C8H12CuN6O6 [P-1] by hybrid DFT (HSE06) -> calculated band gap 3.19 eV